[HSE06 on r2SCAN geometries] amorphous gallium-zinc oxide (5:1 Ga:Zn), Ga atom (bonded to 4 O; 2.58 Å from the defect) at an O vacancy holding one H (charge +1; as H on metal; the missing O was bonded to 3 Ga; nearest metals Ga at 1.7 Å, Ga at 1.8 Å, Ga at 2.6 Å, Ga at 3.3 Å and Ga at 3.4 Å) (remark: such values missed their lab check; a learned potential made the glass; includes a lasting rearrangement of the glass): ⁷¹Ga QCC (C_Q) = 19.8 MHz
[r²SCAN] amorphous In-Ga-Zn oxide (In:Ga:Zn = 1:4:1), Ga atom (bonded to 5 O; 3.46 Å from the defect) at an O vacancy (charge 0; the missing O was bonded to 3 Ga; nearest metals Ga at 1.5 Å, Ga at 1.6 Å, Ga at 2.6 Å, Ga at 3.5 Å and Zn at 3.5 Å) (remark: such values missed their lab check; a learned potential made the glass): ⁷¹Ga QCC (C_Q) = -15.4 MHz, quadrupolar asymmetry parameter ηQ = 0.81
[LAK on r2SCAN geometries] amorphous In-Ga-Zn oxide (In:Ga:Zn = 3:2:1), Ga atom (with a share of the trapped electrons; neighbours O at 1.88, 1.89 and 1.98 Å; nearest metal Ga at 2.54 Å; 4.27 Å from the defect) at an O vacancy holding one H (charge -1; as H on metal; the missing O was bonded to 2 In and 2 Ga; nearest metals Ga at 1.7 Å, Ga at 1.9 Å, In at 2.9 Å, In at 3.4 Å and In at 3.4 Å) (remark: such values missed their lab check; a learned potential made the glass; it may ionize in a larger cell; metals trap two of the electrons, and in HSE06 such forms are almost never as stable as charge +1; includes a lasting rearrangement of the glass; the sign means little, as η is near 1): ⁷¹Ga QCC (C_Q) = 24.2 MHz, quadrupolar asymmetry parameter ηQ = 0.82
[HSE06 on r2SCAN geometries] amorphous indium-gallium oxide (1:2 In:Ga), Ga atom (bonded to 5 O; 3.92 Å from the defect) at interstitial H (charge -1; as a hydroxyl; nearest metals Ga at 2.5 Å, Ga at 2.6 Å, In at 2.7 Å, In at 3.2 Å and Ga at 3.2 Å) (remark: such values missed their lab check; a learned potential made the glass; metals trap two of the electrons, and in HSE06 such forms are almost never as stable as charge +1): ⁷¹Ga QCC (C_Q) = -18.2 MHz